Simulation summary

## skutterudite Sn3Ir2Se3 (R-3), (01-12) surface
r2SCAN+rVV10 results
remark: may be polar
specific surface energy: 1.34 J m⁻²

## As1 Hf3 N1(130) (Cmcm, No. 63)
r²SCAN results
specific surface energy: 1.41 J m⁻²

## B4 Nb1 W2(112) (Immm, No. 71)
r²SCAN results
specific surface energy: 2.19 J m⁻²

## B19 VPt(111)
r²SCAN results
specific surface energy: 2.39 J m⁻²

## As1 In2 Se1(110) (P4/mmm, No. 123)
GGA-PBEsol results
specific surface energy: 0.36 J m⁻²

## B2 In1 Ir2(103) (I4/mmm, No. 139)
r²SCAN results
specific surface energy: 1.29 J m⁻²

## In2 O6 W1(112̄0) (P321, No. 150)
r²SCAN results
specific surface energy: 1.20 J m⁻²

## O12 Rb3 U4(100) (Im3̄m, No. 229)
r²SCAN results
specific surface energy: 0.62 J m⁻²

## Nb2 Ta3 Ti1(151) (Cmmm, No. 65)
r²SCAN results
specific surface energy: 2.49 J m⁻²

## clinopyroxene MgGeO₃(110) (C2/c, No. 15)
r²SCAN results
specific surface energy: 1.02 J m⁻²

## Cd3 O8 V2(102) (Pmc2₁, No. 26)
r²SCAN results
specific surface energy: 0.72 J m⁻²

## Zn2Sn2As3P (C2), (001) surface
r²SCAN results
specific surface energy: 0.67 J m⁻²

## Ni1 O6 Te1 Ti1(0001) (P3̄1c, No. 163)
r2SCAN+U results
specific surface energy: 0.68 J m⁻²

## As1 In1 Sn2(112) (I4̄2d, No. 122)
r2SCAN+rVV10 results
specific surface energy: 0.54 J m⁻²

## PdTe2 (P-3m1), (0001) surface
r2SCAN+rVV10 results
specific surface energy: 0.37 J m⁻²

## Mn3Al5 (I4/mmm), (001) surface
r²SCAN results
specific surface energy: 1.58 J m⁻²

## Ru2FeSn (Fm-3m), (311) surface
r2SCAN+rVV10 results
specific surface energy: 2.70 J m⁻²

## Rh1 Te1(101̄0) (P6₃/mmc, No. 194)
r2SCAN+rVV10 results
specific surface energy: 0.77 J m⁻²

## B12 U1(211) (Fm3̄m, No. 225)
r²SCAN results
specific surface energy: 3.22 J m⁻²

## Ag6 O8 S1 Si1(100) (I4₁/amd, No. 141)
r²SCAN results
specific surface energy: 0.54 J m⁻²

## Na2MgCrF7 (Imma), (011) surface
r2SCAN+U results
specific surface energy: 0.60 J m⁻²

## Sc4Mn4Si7 (I4/mmm), (110) surface
r²SCAN results
specific surface energy: 1.94 J m⁻²

## Al1 Sb3 Sr3(100) (Cmce, No. 64)
r2SCAN+rVV10 results
specific surface energy: 0.49 J m⁻²

## Y4Te2Se (R-3m), (01-12) surface
r²SCAN results
specific surface energy: 0.94 J m⁻²

## S1 Zn2 Zr4(311̄) (C2/m, No. 12)
r²SCAN results
specific surface energy: 1.35 J m⁻²

## silver subfluoride (Ag₂F) (P3̄m1, No. 164), (0001)-oriented surface
r2SCAN+rVV10 results
specific surface energy: 1.01 J m⁻²

## Al1 Cu4 Sc1(111) (Cmmm, No. 65)
r²SCAN results
specific surface energy: 1.74 J m⁻²

## CsCl-type ZrRh(221)
r²SCAN results
specific surface energy: 1.65 J m⁻²

## PtBiSb (P213), (110) surface
RPBE results
remark: perhaps lowered by a distortion
specific surface energy: 0.55 J m⁻²

## Ba3 Bi1 O1(110) (Pm3̄m, No. 221)
r2SCAN+rVV10 results
specific surface energy: 0.51 J m⁻²

## Co2TiGa (Fm-3m), (110) surface
r²SCAN results
specific surface energy: 2.30 J m⁻²

## Ca1 Cu1 Sn3(010) (Cmmm, No. 65)
r²SCAN results
specific surface energy: 0.82 J m⁻²